Calculated properties

crystal & space group & case & method & calculated E_LUMO − E_HOMO [eV] \\
\hline
Sc4CSn2 & I4/mmm & point defect N_C, 1 in 5 & PBEsol & 0.000 \\